Relaxed structures from a DFT study of Zn at the coincidence interface of Mo(110) with O-terminated α-quartz SiO2(0001)

They can include metastable forms and reference structures, such as a clean host or a free molecule. Learned potentials proposed many of the starting structures, and made any amorphous part.

A periodic cell (Mo100O72Si30Zn), relaxed in r2SCAN with the first 35 atoms held:
203
Lattice="-5.4572 7.7176 0 -11.8239 -5.1451 0 0.0711 -0.8247 23.7967" pbc="T T T"
Mo -11.497 -1.322 0.016
Mo -6.066 6.372 0.036
Mo -10.755 -3.882 0.142
Mo -14.227 -1.244 0.085
Mo -3.311 -1.147 0.101
Mo -9.755 1.146 0.109
Mo -10.728 4.047 0.104
Mo -8.928 -1.288 0.152
Mo -15.163 1.236 0.177
Mo -4.249 1.394 0.173
Mo -5.194 3.97 0.153
Si -12.531 -2.792 21.05
Si -7.523 -2.19 21.165
Si -2.848 -1.933 21.163
Si -14.877 1.474 21.179
Si -10.098 1.715 21.177
Si -5.642 1.717 21.191
O -11.284 -2.181 21.86
O -13.486 1.748 22.001
O -7.02 1.66 22.048
O -8.462 -3.113 22.134
O -4.182 -2.129 22.053
O -1.855 1.932 22.136
O -6.837 -1.115 22.19
O -10.925 0.724 22.181
O -9.459 2.805 22.216
O -1.784 -1.354 22.317
O -4.506 1.902 22.337
O -16.039 1.476 22.351
Mo -13.236 3.101 23.634
Mo -7.103 0.399 23.694
Mo -1.542 0.508 23.728
Mo -12.432 0.595 23.664
Mo -7.851 2.904 23.659
Mo -5.852 -2.061 23.792
Mo -11.584 2.621 2.147
Mo -11.579 -5.103 2.213
Mo -9.722 -2.565 2.228
Mo -13.32 0.014 2.232
Mo -10.664 0.045 2.247
Mo -5.201 0.038 2.211
Mo -14.247 2.583 2.198
Mo -8.793 2.592 2.16
Mo -6.12 2.619 2.206
Mo -3.336 2.593 2.225
Mo -9.714 5.157 2.218
Mo -7.018 5.184 2.211
Mo -12.467 -2.541 2.256
Mo -7.019 -2.511 2.253
Mo -7.888 -0.005 2.251
Mo -2.427 0.03 2.284
Mo -4.252 5.173 2.266
Mo -9.738 1.322 4.442
Mo -10.62 3.88 4.438
Mo -10.628 -3.843 4.466
Mo -14.265 -1.254 4.483
Mo -11.536 -1.28 4.482
Mo -6.077 -1.271 4.453
Mo -3.364 -1.255 4.468
Mo -8.831 -1.245 4.472
Mo -15.178 1.319 4.46
Mo -12.443 1.317 4.461
Mo -7.005 1.312 4.458
Mo -4.272 1.315 4.475
Mo -1.54 1.316 4.469
Mo -13.354 3.887 4.459
Mo -7.914 3.88 4.457
Mo -5.18 3.878 4.46
Mo -6.086 6.444 4.475
Mo -11.537 -5.1 6.686
Mo -12.443 -2.543 6.701
Mo -9.724 -2.544 6.708
Mo -6.993 -2.55 6.676
Mo -13.353 0.01 6.681
Mo -10.637 0.03 6.704
Mo -7.902 0.016 6.672
Mo -5.175 0.032 6.683
Mo -2.432 0.028 6.695
Mo -14.275 2.599 6.682
Mo -11.542 2.596 6.69
Mo -8.818 2.604 6.681
Mo -6.09 2.606 6.685
Mo -3.354 2.605 6.694
Mo -9.737 5.174 6.705
Mo -6.991 5.174 6.689
Mo -4.263 5.165 6.692
Mo -10.607 -3.817 8.929
Mo -14.277 -1.275 8.939
Mo -3.364 -1.262 8.924
Mo -8.852 -1.243 8.921
Mo -15.169 1.305 8.897
Mo -12.452 1.311 8.874
Mo -9.685 1.296 8.942
Mo -6.996 1.342 8.875
Mo -4.202 1.283 8.886
Mo -13.363 3.857 8.931
Mo -10.616 3.866 8.935
Mo -7.927 3.9 8.947
Mo -5.168 3.901 8.949
Mo -6.088 6.464 8.876
Mo -6.118 -1.27 8.953
Mo -11.554 -1.249 9.02
Mo -1.507 1.33 8.999
Mo -5.138 0.053 10.915
Mo -7.011 5.329 10.95
Mo -11.468 -5.123 11.023
Mo -7.095 -2.498 11.041
Mo -5.968 2.414 11.022
Mo -11.548 2.477 10.955
Mo -13.4 0.07 11.052
Zn -7.841 0.057 11.057
Mo -14.236 2.576 11.14
Mo -4.309 5.199 11.123
Mo -9.525 -2.475 11.187
Mo -10.826 0.001 11.196
Mo -2.266 0.077 11.178
Mo -3.514 2.536 11.202
Mo -8.845 2.752 11.257
Mo -9.782 4.945 11.284
O -10.196 -4.105 12.509
O -14.707 -0.959 12.491
O -4.101 -0.854 12.5
O -9.004 0.921 12.569
O -12.733 2.718 12.712
O -7.185 2.866 12.669
O -5.807 5.082 12.681
O -5.896 -2.796 12.804
O -10.107 -1.32 12.799
O -0.632 0.128 12.824
O -2.972 1.368 12.832
O -12.438 -0.013 12.874
Si -6.468 3.963 13.644
Si -13.588 -0.766 13.726
Si -9.299 -0.207 13.701
Si -3.682 0.185 13.696
Si -11.963 3.724 13.732
Si -11.166 -4.698 13.752
O -13.059 -2.159 14.296
O -15.755 1.778 14.293
O -8.01 -0.859 14.438
O -10.783 2.965 14.547
O -5.302 3.226 14.478
O -4.93 0.655 14.601
O -2.63 -0.537 14.675
O -7.522 4.603 14.675
O -7.586 -3.423 14.796
O -10.23 0.401 14.871
O -14.204 -0.061 15.032
O -11.498 -3.915 15.125
Si -5.394 1.943 15.454
Si -7.812 -2.018 15.562
Si -15.224 1.037 15.619
Si -10.544 1.786 15.633
Si -8.063 5.833 15.557
Si -12.513 -2.777 15.674
O -4.082 -2.294 16.034
O -6.892 1.712 15.981
O -4.661 5.523 16.384
O -9.122 -2.131 16.471
O -6.561 -1.72 16.521
O -11.866 1.561 16.502
O -11.694 -1.748 16.612
O -1.9 1.818 16.59
O -9.342 2.169 16.639
O -14.427 1.956 16.688
O -4.473 2.249 16.721
O -7.155 6.148 16.844
Si -5.134 -1.976 17.206
Si -7.878 1.891 17.244
Si -10.343 -1.899 17.488
Si -13.055 1.824 17.541
Si -3.106 2.326 17.549
Si -5.696 6.052 17.511
O -4.716 -0.617 17.962
O -11.567 -5.391 18.052
O -14.739 -1.311 18.082
O -7.804 0.542 18.138
O -7.467 3.145 18.175
O -10.572 4.508 18.252
O -10.128 -0.562 18.375
O -12.802 3.197 18.362
O -10.412 -3.141 18.499
O -13.1 0.61 18.601
O -3.252 1.376 18.838
O -5.786 5.067 18.774
Si -10.952 -4.465 19.212
Si -8.792 -0.172 19.207
Si -13.923 -0.594 19.28
Si -4.091 0.073 19.27
Si -11.533 3.671 19.251
Si -6.693 3.891 19.378
O -8.209 -1.516 19.87
O -10.856 2.37 19.912
O -12.978 -1.693 19.956
O -3.01 -0.874 19.98
O -15.193 2.57 20.036
O -5.66 2.937 20.149
O -12.134 -4.142 20.256
O -5.293 0.409 20.303
O -14.869 0.029 20.44
O -8.986 0.827 20.438
O -6.402 -3.127 20.514
O -7.752 4.435 20.472

A periodic cell (Mo100O72Si30Zn), relaxed in r2SCAN with the first 35 atoms held:
203
Lattice="-5.4572 7.7176 0 -11.8239 -5.1451 0 0.0711 -0.8247 23.7967" pbc="T T T"
Mo -11.497 -1.322 0.016
Mo -6.066 6.372 0.036
Mo -10.755 -3.882 0.142
Mo -14.227 -1.244 0.085
Mo -3.311 -1.147 0.101
Mo -9.755 1.146 0.109
Mo -10.728 4.047 0.104
Mo -8.928 -1.288 0.152
Mo -15.163 1.236 0.177
Mo -4.249 1.394 0.173
Mo -5.194 3.97 0.153
Si -12.531 -2.792 21.05
Si -7.523 -2.19 21.165
Si -2.848 -1.933 21.163
Si -14.877 1.474 21.179
Si -10.098 1.715 21.177
Si -5.642 1.717 21.191
O -11.284 -2.181 21.86
O -13.486 1.748 22.001
O -7.02 1.66 22.048
O -8.462 -3.113 22.134
O -4.182 -2.129 22.053
O -1.855 1.932 22.136
O -6.837 -1.115 22.19
O -10.925 0.724 22.181
O -9.459 2.805 22.216
O -1.784 -1.354 22.317
O -4.506 1.902 22.337
O -16.039 1.476 22.351
Mo -13.236 3.101 23.634
Mo -7.103 0.399 23.694
Mo -1.542 0.508 23.728
Mo -12.432 0.595 23.664
Mo -7.851 2.904 23.659
Mo -5.852 -2.061 23.792
Mo -11.591 2.615 2.147
Mo -11.584 -5.109 2.214
Mo -9.73 -2.569 2.23
Mo -13.325 0.011 2.236
Mo -10.673 0.042 2.244
Mo -5.206 0.035 2.207
Mo -14.252 2.584 2.203
Mo -8.798 2.588 2.158
Mo -6.124 2.613 2.205
Mo -3.341 2.591 2.227
Mo -9.719 5.154 2.216
Mo -7.021 5.179 2.212
Mo -12.472 -2.547 2.261
Mo -7.022 -2.515 2.25
Mo -7.897 -0.01 2.251
Mo -2.429 0.024 2.286
Mo -4.256 5.173 2.266
Mo -9.75 1.315 4.445
Mo -7.009 1.31 4.448
Mo -10.631 3.871 4.439
Mo -7.924 3.872 4.444
Mo -10.635 -3.843 4.481
Mo -14.279 -1.256 4.487
Mo -11.549 -1.283 4.493
Mo -6.09 -1.281 4.452
Mo -3.372 -1.264 4.463
Mo -8.839 -1.244 4.463
Mo -15.19 1.312 4.469
Mo -12.456 1.311 4.468
Mo -4.278 1.304 4.473
Mo -1.549 1.31 4.468
Mo -13.367 3.875 4.461
Mo -5.19 3.871 4.47
Mo -6.088 6.44 4.485
Mo -11.555 -5.114 6.696
Mo -9.735 -2.561 6.705
Mo -7.015 -2.563 6.673
Mo -12.47 -2.549 6.695
Mo -13.383 0.009 6.707
Mo -10.659 0.02 6.703
Mo -7.925 0.004 6.675
Mo -5.189 0.021 6.675
Mo -2.443 0.016 6.694
Mo -14.287 2.585 6.699
Mo -11.571 2.59 6.694
Mo -8.83 2.592 6.678
Mo -6.104 2.593 6.675
Mo -3.361 2.585 6.701
Mo -9.737 5.152 6.687
Mo -7.01 5.16 6.686
Mo -4.269 5.162 6.715
Mo -10.606 -3.777 8.903
Mo -14.29 -1.288 8.936
Mo -6.085 -1.297 8.902
Mo -3.388 -1.267 8.915
Mo -8.869 -1.23 8.914
Mo -12.482 1.297 8.894
Mo -9.746 1.304 8.928
Mo -7.024 1.316 8.898
Mo -4.236 1.27 8.881
Mo -10.64 3.865 8.938
Mo -7.944 3.887 8.944
Mo -5.19 3.867 8.944
Mo -6.106 6.417 8.899
Mo -11.575 -1.274 9.034
Mo -15.229 1.322 8.975
Mo -1.526 1.293 9.012
Mo -13.385 3.872 8.971
Zn -11.487 -5.097 10.898
Mo -7.896 -0.017 10.963
Mo -5.199 0.022 10.953
Mo -5.996 2.399 11.035
Mo -11.557 2.466 10.953
Mo -7.052 5.287 10.956
Mo -7.113 -2.396 11.094
Mo -2.341 0.04 11.112
Mo -13.438 0.075 11.059
Mo -4.309 5.038 11.106
Mo -10.826 -0.032 11.224
Mo -14.207 2.631 11.221
Mo -3.52 2.558 11.208
Mo -8.839 2.722 11.241
Mo -9.595 -2.543 11.269
Mo -9.8 4.954 11.268
O -14.685 -0.983 12.519
O -4.131 -0.864 12.521
O -8.895 0.819 12.587
O -9.895 -3.996 12.728
O -0.485 0.176 12.657
O -12.688 2.687 12.733
O -7.199 2.919 12.669
O -5.804 5.122 12.656
O -5.893 -2.817 12.797
O -2.938 1.342 12.786
O -10.185 -1.333 12.856
O -12.434 -0.005 12.856
Si -6.447 3.999 13.638
Si -11.078 -4.699 13.659
Si -13.558 -0.778 13.736
Si -9.295 -0.281 13.738
Si -3.654 0.187 13.684
Si -11.91 3.692 13.744
O -15.759 1.711 14.235
O -13.023 -2.172 14.284
O -8.009 -0.953 14.45
O -10.697 2.944 14.52
O -5.281 3.241 14.452
O -2.588 -0.53 14.65
O -4.888 0.679 14.595
O -7.484 4.624 14.691
O -7.493 -3.487 14.855
O -10.178 0.395 14.898
O -14.168 -0.071 15.043
O -11.5 -3.987 15.071
Si -5.365 1.965 15.441
Si -12.472 -2.834 15.641
Si -7.777 -2.083 15.594
Si -15.211 1.037 15.585
Si -10.498 1.789 15.641
Si -8.032 5.857 15.56
O -4.053 -2.272 16.033
O -6.86 1.72 15.974
O -4.636 5.532 16.385
O -9.082 -2.215 16.503
O -6.537 -1.716 16.542
O -11.84 1.585 16.483
O -11.646 -1.802 16.578
O -1.872 1.802 16.575
O -14.408 1.97 16.646
O -9.308 2.173 16.656
O -4.442 2.273 16.706
O -7.132 6.176 16.851
Si -5.105 -1.974 17.214
Si -7.837 1.897 17.246
Si -10.317 -1.923 17.485
Si -13.044 1.835 17.512
Si -3.072 2.326 17.531
Si -5.668 6.067 17.509
O -11.537 -5.375 18.049
O -4.692 -0.614 17.966
O -14.705 -1.313 18.067
O -7.766 0.552 18.148
O -7.425 3.157 18.166
O -10.094 -0.556 18.328
O -12.79 3.205 18.342
O -10.546 4.504 18.255
O -10.415 -3.114 18.551
O -13.089 0.621 18.575
O -3.235 1.384 18.826
O -5.765 5.087 18.779
Si -10.948 -4.457 19.227
Si -8.777 -0.166 19.195
Si -11.527 3.674 19.243
Si -13.903 -0.585 19.266
Si -4.074 0.087 19.27
Si -6.671 3.907 19.378
O -8.212 -1.508 19.875
O -10.867 2.372 19.919
O -12.966 -1.683 19.96
O -3.001 -0.859 19.993
O -15.188 2.582 20.049
O -5.651 2.951 20.163
O -12.142 -4.149 20.264
O -5.285 0.419 20.295
O -14.857 0.038 20.423
O -8.991 0.833 20.424
O -6.404 -3.12 20.503
O -7.747 4.443 20.462

A periodic cell (Mo100O72Si30Zn), relaxed in r2SCAN with the first 35 atoms held:
203
Lattice="-5.4572 7.7176 0 -11.8239 -5.1451 0 0.0711 -0.8247 23.7967" pbc="T T T"
Mo -11.497 -1.322 0.016
Mo -6.066 6.372 0.036
Mo -10.755 -3.882 0.142
Mo -14.227 -1.244 0.085
Mo -3.311 -1.147 0.101
Mo -9.755 1.146 0.109
Mo -10.728 4.047 0.104
Mo -8.928 -1.288 0.152
Mo -15.163 1.236 0.177
Mo -4.249 1.394 0.173
Mo -5.194 3.97 0.153
Si -12.531 -2.792 21.05
Si -7.523 -2.19 21.165
Si -2.848 -1.933 21.163
Si -14.877 1.474 21.179
Si -10.098 1.715 21.177
Si -5.642 1.717 21.191
O -11.284 -2.181 21.86
O -13.486 1.748 22.001
O -7.02 1.66 22.048
O -8.462 -3.113 22.134
O -4.182 -2.129 22.053
O -1.855 1.932 22.136
O -6.837 -1.115 22.19
O -10.925 0.724 22.181
O -9.459 2.805 22.216
O -1.784 -1.354 22.317
O -4.506 1.902 22.337
O -16.039 1.476 22.351
Mo -13.236 3.101 23.634
Mo -7.103 0.399 23.694
Mo -1.542 0.508 23.728
Mo -12.432 0.595 23.664
Mo -7.851 2.904 23.659
Mo -5.852 -2.061 23.792
Mo -11.596 2.612 2.146
Mo -11.59 -5.112 2.214
Mo -9.736 -2.574 2.23
Mo -13.332 0.006 2.235
Mo -10.678 0.036 2.246
Mo -5.215 0.029 2.206
Mo -14.259 2.579 2.202
Mo -8.806 2.582 2.152
Mo -6.13 2.609 2.205
Mo -3.345 2.585 2.228
Mo -9.725 5.152 2.216
Mo -7.029 5.174 2.207
Mo -12.477 -2.55 2.252
Mo -7.034 -2.519 2.251
Mo -7.902 -0.014 2.251
Mo -2.436 0.021 2.283
Mo -4.261 5.168 2.265
Mo -9.764 1.304 4.442
Mo -7.03 1.3 4.45
Mo -10.648 3.858 4.431
Mo -7.936 3.868 4.448
Mo -10.652 -3.85 4.477
Mo -14.285 -1.27 4.487
Mo -11.562 -1.288 4.487
Mo -8.856 -1.262 4.469
Mo -6.103 -1.291 4.453
Mo -3.389 -1.27 4.459
Mo -15.201 1.3 4.472
Mo -12.475 1.302 4.465
Mo -4.292 1.297 4.469
Mo -1.558 1.296 4.476
Mo -13.379 3.867 4.46
Mo -5.201 3.859 4.456
Mo -6.1 6.428 4.474
Mo -11.566 -5.145 6.691
Mo -12.478 -2.573 6.718
Mo -9.763 -2.58 6.716
Mo -7.029 -2.58 6.667
Mo -13.396 -0.01 6.698
Mo -10.686 0.005 6.708
Mo -7.949 -0.013 6.673
Mo -5.208 0.011 6.676
Mo -2.463 0.003 6.686
Mo -14.32 2.581 6.7
Mo -11.585 2.571 6.693
Mo -8.864 2.575 6.68
Mo -6.12 2.571 6.666
Mo -3.396 2.579 6.686
Mo -9.76 5.138 6.676
Mo -7.026 5.141 6.67
Mo -4.295 5.143 6.706
Mo -3.41 -1.35 8.895
Mo -8.889 -1.255 8.898
Mo -6.118 -1.328 8.886
Mo -4.265 1.236 8.899
Mo -15.221 1.274 8.917
Mo -12.516 1.299 8.918
Mo -9.77 1.275 8.935
Mo -7.064 1.315 8.879
Mo -1.533 1.317 8.893
Mo -10.656 3.834 8.938
Mo -7.975 3.835 8.922
Mo -5.214 3.869 8.912
Mo -6.15 6.423 8.894
Mo -10.655 -3.852 9.005
Mo -14.316 -1.302 8.963
Mo -11.582 -1.278 9.048
Mo -13.416 3.841 8.961
Mo -11.597 -5.236 10.971
Mo -7.121 -2.504 11.016
Mo -7.829 0.003 10.991
Mo -5.364 -0.024 10.982
Zn -2.486 -0.013 10.964
Mo -6.031 2.509 10.975
Mo -13.51 0.07 11.068
Mo -11.549 2.462 11.058
Mo -7.062 5.129 11.058
Mo -10.893 -0.065 11.232
Mo -8.986 2.432 11.219
Mo -3.617 2.507 11.192
Mo -4.337 5.134 11.153
Mo -9.638 5.206 11.179
Mo -9.541 -2.526 11.288
Mo -14.297 2.594 11.275
O -14.735 -1.044 12.525
O -7.288 3.335 12.454
O -11.356 4.487 12.545
O -4.493 -0.972 12.634
O -3.023 1.177 12.668
O -12.073 -4.751 12.792
O -10.02 -1.195 12.824
O -12.419 -0.222 12.797
O -8.538 0.934 12.757
O -12.77 2.44 12.83
O -5.736 5.262 12.804
O -9.678 -3.854 12.874
Si -3.69 0.052 13.623
Si -13.58 -0.894 13.718
Si -11.952 3.514 13.733
Si -6.407 4.061 13.655
Si -10.841 -4.553 13.803
Si -9.115 -0.211 13.762
O -13.074 -2.283 14.32
O -15.589 1.804 14.304
O -5.315 3.053 14.263
O -7.883 -0.974 14.476
O -2.547 -0.719 14.462
O -10.691 2.88 14.53
O -4.757 0.583 14.715
O -7.448 -3.509 14.827
O -10.059 0.379 14.924
O -7.375 4.504 14.852
O -14.142 -0.128 15.018
O -11.34 -3.895 15.206
Si -5.305 1.913 15.416
Si -7.729 -2.124 15.604
Si -15.132 1.003 15.61
Si -7.985 5.819 15.557
Si -12.437 -2.819 15.701
Si -10.431 1.755 15.669
O -6.779 1.669 16.004
O -4.006 -2.285 16.052
O -4.616 5.536 16.349
O -9.07 -2.226 16.47
O -11.758 1.524 16.526
O -6.51 -1.804 16.592
O -11.644 -1.722 16.593
O -4.363 2.398 16.613
O -1.804 1.78 16.655
O -14.327 1.887 16.699
O -9.237 2.189 16.656
O -7.093 6.267 16.818
Si -5.056 -1.99 17.234
Si -7.773 1.892 17.254
Si -10.292 -1.899 17.467
Si -3.046 2.361 17.526
Si -5.635 6.089 17.484
Si -12.959 1.805 17.553
O -11.47 -5.373 18.038
O -4.672 -0.604 17.956
O -14.655 -1.274 18.051
O -7.717 0.561 18.175
O -7.372 3.165 18.155
O -10.045 -0.535 18.303
O -12.726 3.216 18.316
O -10.468 4.514 18.303
O -10.403 -3.092 18.534
O -13.01 0.631 18.656
O -3.291 1.429 18.816
O -5.752 5.105 18.751
Si -10.921 -4.438 19.221
Si -8.748 -0.157 19.199
Si -13.88 -0.57 19.281
Si -4.078 0.102 19.269
Si -11.489 3.687 19.252
Si -6.643 3.924 19.374
O -8.205 -1.51 19.873
O -10.855 2.372 19.919
O -12.971 -1.684 19.972
O -3.005 -0.832 20.009
O -15.171 2.603 20.061
O -12.132 -4.138 20.244
O -5.638 2.969 20.18
O -5.3 0.423 20.286
O -14.866 0.045 20.412
O -8.987 0.831 20.431
O -7.738 4.461 20.439
O -6.399 -3.119 20.508

A periodic cell (Mo100O72Si30Zn), relaxed in r2SCAN with the first 35 atoms held:
203
Lattice="-5.4572 7.7176 0 -11.8239 -5.1451 0 0.0711 -0.8247 23.7967" pbc="T T T"
Mo -11.497 -1.322 0.016
Mo -6.066 6.372 0.036
Mo -10.755 -3.882 0.142
Mo -14.227 -1.244 0.085
Mo -3.311 -1.147 0.101
Mo -9.755 1.146 0.109
Mo -10.728 4.047 0.104
Mo -8.928 -1.288 0.152
Mo -15.163 1.236 0.177
Mo -4.249 1.394 0.173
Mo -5.194 3.97 0.153
Si -12.531 -2.792 21.05
Si -7.523 -2.19 21.165
Si -2.848 -1.933 21.163
Si -14.877 1.474 21.179
Si -10.098 1.715 21.177
Si -5.642 1.717 21.191
O -11.284 -2.181 21.86
O -13.486 1.748 22.001
O -7.02 1.66 22.048
O -8.462 -3.113 22.134
O -4.182 -2.129 22.053
O -1.855 1.932 22.136
O -6.837 -1.115 22.19
O -10.925 0.724 22.181
O -9.459 2.805 22.216
O -1.784 -1.354 22.317
O -4.506 1.902 22.337
O -16.039 1.476 22.351
Mo -13.236 3.101 23.634
Mo -7.103 0.399 23.694
Mo -1.542 0.508 23.728
Mo -12.432 0.595 23.664
Mo -7.851 2.904 23.659
Mo -5.852 -2.061 23.792
Mo -11.585 2.62 2.147
Mo -11.58 -5.102 2.213
Mo -9.723 -2.566 2.226
Mo -7.018 -2.51 2.25
Mo -13.322 0.015 2.229
Mo -10.665 0.044 2.245
Mo -5.2 0.038 2.209
Mo -14.248 2.588 2.196
Mo -8.792 2.596 2.153
Mo -6.117 2.619 2.204
Mo -3.335 2.594 2.228
Mo -9.713 5.158 2.214
Mo -7.017 5.186 2.21
Mo -12.467 -2.541 2.257
Mo -7.89 -0.003 2.25
Mo -2.426 0.029 2.28
Mo -4.251 5.175 2.263
Mo -6.077 -1.273 4.449
Mo -9.74 1.319 4.445
Mo -10.62 3.879 4.436
Mo -7.916 3.88 4.448
Mo -10.626 -3.839 4.471
Mo -14.266 -1.251 4.48
Mo -11.542 -1.277 4.475
Mo -3.363 -1.252 4.464
Mo -8.828 -1.247 4.462
Mo -15.176 1.317 4.465
Mo -12.45 1.322 4.454
Mo -7.006 1.311 4.452
Mo -4.268 1.315 4.473
Mo -1.542 1.317 4.465
Mo -13.361 3.89 4.46
Mo -5.182 3.876 4.461
Mo -6.085 6.448 4.476
Mo -11.539 -5.094 6.684
Mo -6.992 -2.555 6.668
Mo -12.445 -2.537 6.702
Mo -9.733 -2.528 6.724
Mo -13.341 0.011 6.695
Mo -10.633 0.041 6.667
Mo -7.898 0.018 6.667
Mo -5.177 0.033 6.681
Mo -2.429 0.033 6.699
Mo -14.273 2.597 6.676
Mo -11.547 2.607 6.681
Mo -8.815 2.609 6.679
Mo -6.089 2.609 6.678
Mo -3.357 2.604 6.691
Mo -9.724 5.169 6.685
Mo -6.987 5.175 6.685
Mo -4.264 5.179 6.684
Mo -10.582 -3.85 8.92
Mo -14.326 -1.263 8.912
Mo -6.077 -1.28 8.902
Mo -3.353 -1.251 8.915
Mo -8.834 -1.248 8.897
Mo -15.175 1.319 8.887
Mo -12.464 1.316 8.87
Mo -9.726 1.287 8.9
Mo -7.009 1.344 8.893
Mo -4.219 1.281 8.891
Mo -13.356 3.87 8.948
Mo -10.614 3.87 8.94
Mo -7.926 3.892 8.944
Mo -5.164 3.906 8.937
Mo -6.081 6.466 8.867
Mo -1.5 1.361 9.009
Zn -11.597 -1.307 9.095
Mo -5.194 0.041 10.942
Mo -6.989 5.325 10.934
Mo -11.473 -5.121 11.015
Mo -7.891 0 10.958
Mo -13.384 0.064 11.009
Mo -5.967 2.439 11.04
Mo -11.5 2.461 10.974
Mo -7.118 -2.393 11.105
Mo -4.279 5.215 11.123
Mo -9.543 -2.494 11.222
Mo -2.259 0.091 11.17
Mo -10.701 0.152 11.22
Mo -3.513 2.545 11.201
Mo -14.206 2.583 11.155
Mo -8.777 2.785 11.282
Mo -9.751 4.969 11.266
O -10.196 -4.136 12.507
O -14.704 -0.965 12.489
O -4.114 -0.836 12.496
O -8.947 0.79 12.588
O -12.716 2.7 12.712
O -7.183 2.846 12.72
O -5.796 5.066 12.668
O -5.886 -2.824 12.787
O -12.42 -0.04 12.826
O -0.641 0.125 12.819
O -2.964 1.377 12.824
O -10.138 -1.415 12.881
Si -13.571 -0.762 13.703
Si -3.681 0.2 13.691
Si -11.934 3.695 13.73
Si -6.457 3.97 13.656
Si -11.177 -4.709 13.75
Si -9.31 -0.318 13.752
O -13.063 -2.153 14.298
O -15.779 1.762 14.295
O -7.998 -0.916 14.488
O -10.741 2.933 14.525
O -5.287 3.249 14.499
O -4.93 0.673 14.591
O -2.637 -0.524 14.675
O -7.508 4.624 14.677
O -7.537 -3.469 14.822
O -10.213 0.375 14.89
O -14.17 -0.031 15.006
O -11.502 -3.918 15.119
Si -5.386 1.955 15.458
Si -7.791 -2.078 15.602
Si -15.211 1.036 15.614
Si -10.525 1.77 15.634
Si -8.053 5.848 15.56
Si -12.507 -2.773 15.669
O -4.066 -2.293 16.045
O -6.885 1.719 15.98
O -4.634 5.514 16.398
O -9.111 -2.206 16.495
O -11.858 1.566 16.489
O -11.675 -1.75 16.603
O -6.552 -1.757 16.566
O -1.889 1.822 16.595
O -9.333 2.158 16.648
O -14.417 1.965 16.677
O -4.464 2.24 16.73
O -7.132 6.167 16.836
Si -5.111 -1.986 17.228
Si -7.865 1.893 17.247
Si -10.335 -1.91 17.493
Si -13.046 1.829 17.531
Si -5.678 6.054 17.511
Si -3.096 2.326 17.552
O -4.702 -0.616 17.967
O -11.548 -5.388 18.052
O -14.73 -1.309 18.079
O -7.779 0.548 18.146
O -7.459 3.154 18.171
O -10.103 -0.556 18.349
O -12.786 3.205 18.348
O -10.536 4.501 18.276
O -10.434 -3.121 18.535
O -13.094 0.616 18.593
O -3.242 1.381 18.846
O -5.783 5.075 18.777
Si -10.955 -4.464 19.224
Si -8.779 -0.168 19.203
Si -13.914 -0.589 19.276
Si -4.082 0.079 19.275
Si -11.525 3.67 19.253
Si -6.689 3.895 19.379
O -8.208 -1.514 19.871
O -10.867 2.363 19.917
O -12.972 -1.69 19.956
O -3.004 -0.871 19.984
O -15.19 2.577 20.042
O -5.659 2.938 20.15
O -12.142 -4.151 20.265
O -5.289 0.41 20.303
O -14.865 0.033 20.433
O -8.987 0.831 20.431
O -6.404 -3.127 20.512
O -7.751 4.436 20.472
